Simulation summary

compound & symmetry & functional & result \\
\hline
MgRuSi & I4mm & r2SCAN & plasma frequency ω$_{p}$ 1.28 eV; √⟨v_F²⟩ 3.20 ×10⁵ m/s; ρ·λ 117 ×10⁻¹⁶ Ω m²; min. plasma freq. 1.14 eV; largest principal plasma frequency 1.53 eV; ρ$_{0λ}$ along the best axis 95.9 ×10⁻¹⁶ Ω m² \\
La$_{2}$NiPt$_{4}$Sn$_{3}$ & #115 & r2SCAN & plasma frequency ω$_{p}$ 3.76 eV; √⟨v_F²⟩ 4.06 ×10⁵ m/s; ρ·λ 15.3 ×10⁻¹⁶ Ω m²; min. plasma freq. 2.11 eV; largest principal plasma frequency 4.35 eV; ρ$_{0λ}$ along the best axis 11.6 ×10⁻¹⁶ Ω m² \\
LaAu$_{4}$Al$_{4}$ & #137 & r2SCAN & plasma frequency ω$_{p}$ 4.40 eV; √⟨v_F²⟩ 6.11 ×10⁵ m/s; ρ·λ 16.4 ×10⁻¹⁶ Ω m²; min. plasma freq. 3.46 eV; largest principal plasma frequency 4.80 eV; ρ$_{0λ}$ along the best axis 13.7 ×10⁻¹⁶ Ω m² \\
ScNbNi14 & P4/mmm & r2SCAN & plasma frequency ω$_{p}$ 2.85 eV; √⟨v_F²⟩ 1.84 ×10⁵ m/s; ρ·λ 16.5 ×10⁻¹⁶ Ω m²; min. plasma freq. 2.19 eV; largest principal plasma frequency 3.12 eV; ρ$_{0λ}$ along the best axis 14.6 ×10⁻¹⁶ Ω m² \\
Pr$_{2}$Co$_{2}$Al & #71 & r2SCAN & plasma frequency ω$_{p}$ 3.29 eV; √⟨v_F²⟩ 3.94 ×10⁵ m/s; ρ·λ 19.7 ×10⁻¹⁶ Ω m²; min. plasma freq. 2.62 eV; largest principal plasma frequency 3.83 eV; ρ$_{0λ}$ along the best axis 14.4 ×10⁻¹⁶ Ω m² \\
SrZn2Al4 & Cmmm & r2SCAN & plasma frequency ω$_{p}$ 6.15 eV; √⟨v_F²⟩ 9.62 ×10⁵ m/s; ρ·λ 13.5 ×10⁻¹⁶ Ω m²; min. plasma freq. 4.05 eV; largest principal plasma frequency 7.14 eV; ρ$_{0λ}$ along the best axis 9.85 ×10⁻¹⁶ Ω m² \\
BaMo$_{6}$Te$_{8}$ & #148 & r2SCAN+rVV10 & plasma frequency ω$_{p}$ 1.13 eV; √⟨v_F²⟩ 1.75 ×10⁵ m/s; ρ·λ 77.3 ×10⁻¹⁶ Ω m²; min. plasma freq. 0.87 eV; largest principal plasma frequency 1.24 eV; ρ$_{0λ}$ along the best axis 66.6 ×10⁻¹⁶ Ω m² \\
Ti4ZnC2Sb & P-6m2 & r2SCAN & plasma frequency ω$_{p}$ 3.65 eV; √⟨v_F²⟩ 3.92 ×10⁵ m/s; ρ·λ 15.6 ×10⁻¹⁶ Ω m²; min. plasma freq. 1.66 eV; largest principal plasma frequency 4.31 eV; ρ$_{0λ}$ along the best axis 11.5 ×10⁻¹⁶ Ω m² \\
Nb5VRu2 & I4/mmm & r2SCAN & plasma frequency ω$_{p}$ 5.38 eV; √⟨v_F²⟩ 5.86 ×10⁵ m/s; ρ·λ 10.7 ×10⁻¹⁶ Ω m²; min. plasma freq. 5.13 eV; largest principal plasma frequency 5.51 eV; ρ$_{0λ}$ along the best axis 10.1 ×10⁻¹⁶ Ω m² \\
La$_{6}$RhAu$_{2}$ & #14 & r2SCAN & plasma frequency ω$_{p}$ 1.64 eV; √⟨v_F²⟩ 1.82 ×10⁵ m/s; ρ·λ 36.5 ×10⁻¹⁶ Ω m²; min. plasma freq. 1.59 eV; largest principal plasma frequency 1.71 eV; ρ$_{0λ}$ along the best axis 34.7 ×10⁻¹⁶ Ω m² \\
Ra$_{2}$ScReO$_{6}$ & #225 & r2SCAN & plasma frequency ω$_{p}$ 1.66 eV; √⟨v_F²⟩ 1.92 ×10⁵ m/s; ρ·λ 35.1 ×10⁻¹⁶ Ω m² \\
AgCrPuO6 & P-31c & r2SCAN+U & plasma frequency ω$_{p}$ 1.28 eV; √⟨v_F²⟩ 1.62 ×10⁵ m/s; ρ·λ 53.8 ×10⁻¹⁶ Ω m²; min. plasma freq. 0.97 eV; largest principal plasma frequency 1.74 eV; ρ$_{0λ}$ along the best axis 32.6 ×10⁻¹⁶ Ω m² \\
FeAl6Si2 & P-62m & r2SCAN & plasma frequency ω$_{p}$ 4.58 eV; √⟨v_F²⟩ 7.91 ×10⁵ m/s; ρ·λ 19.7 ×10⁻¹⁶ Ω m²; min. plasma freq. 3.16 eV; largest principal plasma frequency 6.56 eV; ρ$_{0λ}$ along the best axis 10.5 ×10⁻¹⁶ Ω m² \\
Zr$_{2}$IrAl$_{8}$ & #123 & r2SCAN & plasma frequency ω$_{p}$ 4.92 eV; √⟨v_F²⟩ 6.90 ×10⁵ m/s; ρ·λ 15.2 ×10⁻¹⁶ Ω m²; min. plasma freq. 3.50 eV; largest principal plasma frequency 5.49 eV; ρ$_{0λ}$ along the best axis 12.4 ×10⁻¹⁶ Ω m² \\
Ag$_{15}$In$_{4}$Al & #123 & r2SCAN & plasma frequency ω$_{p}$ 7.73 eV; √⟨v_F²⟩ 12.0 ×10⁵ m/s; ρ·λ 10.4 ×10⁻¹⁶ Ω m²; min. plasma freq. 7.46 eV; largest principal plasma frequency 7.86 eV; ρ$_{0λ}$ along the best axis 9.96 ×10⁻¹⁶ Ω m² \\
Na$_{2}$PdPtIn$_{4}$ & #38 & r2SCAN & plasma frequency ω$_{p}$ 5.20 eV; √⟨v_F²⟩ 7.86 ×10⁵ m/s; ρ·λ 15.2 ×10⁻¹⁶ Ω m²; min. plasma freq. 3.80 eV; largest principal plasma frequency 6.04 eV; ρ$_{0λ}$ along the best axis 12.5 ×10⁻¹⁶ Ω m² \\
CoRh$_{6}$Pd & #12 & r2SCAN & plasma frequency ω$_{p}$ 3.75 eV; √⟨v_F²⟩ 2.51 ×10⁵ m/s; ρ·λ 9.93 ×10⁻¹⁶ Ω m²; min. plasma freq. 3.43 eV; largest principal plasma frequency 3.95 eV; ρ$_{0λ}$ along the best axis 9.18 ×10⁻¹⁶ Ω m² \\
Zr$_{6}$IrZn$_{5}$ & #65 & r2SCAN & plasma frequency ω$_{p}$ 2.40 eV; √⟨v_F²⟩ 2.94 ×10⁵ m/s; ρ·λ 27.2 ×10⁻¹⁶ Ω m²; min. plasma freq. 2.14 eV; largest principal plasma frequency 2.60 eV; ρ$_{0λ}$ along the best axis 24.1 ×10⁻¹⁶ Ω m² \\
Zr$_{4}$IrPd$_{3}$ & #6 & r2SCAN & plasma frequency ω$_{p}$ 2.81 eV; √⟨v_F²⟩ 2.86 ×10⁵ m/s; ρ·λ 19.0 ×10⁻¹⁶ Ω m²; min. plasma freq. 2.59 eV; largest principal plasma frequency 3.07 eV; ρ$_{0λ}$ along the best axis 16.1 ×10⁻¹⁶ Ω m² \\
La$_{2}$Pd$_{4}$Zn$_{3}$In & #115 & r2SCAN & plasma frequency ω$_{p}$ 4.19 eV; √⟨v_F²⟩ 5.30 ×10⁵ m/s; ρ·λ 15.6 ×10⁻¹⁶ Ω m²; min. plasma freq. 3.63 eV; largest principal plasma frequency 4.45 eV; ρ$_{0λ}$ along the best axis 13.7 ×10⁻¹⁶ Ω m² \\
VMn$_{4}$Ga & #12 & r2SCAN & plasma frequency ω$_{p}$ 3.22 eV; √⟨v_F²⟩ 3.48 ×10⁵ m/s; ρ·λ 17.9 ×10⁻¹⁶ Ω m²; min. plasma freq. 2.19 eV; largest principal plasma frequency 3.76 eV; ρ$_{0λ}$ along the best axis 14.5 ×10⁻¹⁶ Ω m² \\
NiTi$_{2}$Te$_{4}$ & #12 & r2SCAN & plasma frequency ω$_{p}$ 1.71 eV; √⟨v_F²⟩ 2.41 ×10⁵ m/s; ρ·λ 45.0 ×10⁻¹⁶ Ω m²; min. plasma freq. 1.56 eV; largest principal plasma frequency 1.85 eV; ρ$_{0λ}$ along the best axis 37.6 ×10⁻¹⁶ Ω m² \\
Zr5As2Te4 & R-3m & r2SCAN+rVV10 & plasma frequency ω$_{p}$ 1.99 eV; √⟨v_F²⟩ 3.48 ×10⁵ m/s; ρ·λ 50.6 ×10⁻¹⁶ Ω m²; min. plasma freq. 0.99 eV; largest principal plasma frequency 2.33 eV; ρ$_{0λ}$ along the best axis 38.1 ×10⁻¹⁶ Ω m² \\
LaMnGa$_{3}$ & #119 & r2SCAN & plasma frequency ω$_{p}$ 3.63 eV; √⟨v_F²⟩ 5.24 ×10⁵ m/s; ρ·λ 21.4 ×10⁻¹⁶ Ω m²; min. plasma freq. 3.46 eV; largest principal plasma frequency 3.71 eV; ρ$_{0λ}$ along the best axis 20.0 ×10⁻¹⁶ Ω m² \\